First-principles data

Crystal; Space group; Functional; Result
Sn₅S₆(0 0 1) surface; C2/m, #12; r2SCAN+rVV10; work function 4.38 eV
AgCu₂PSe₄; Pmn2₁, #31; DFT (r2SCAN); "density 5.54 g/cm³; energy above competing phases 0 meV/atom; cohesive energy 3.21 eV/atom"
TiSiTe; I4/mmm, #139; optB86b-vdW; formation energy -0.55 eV per atom
RbNa2As; Fm-3m; r2SCAN+rVV10; bulk modulus 24 GPa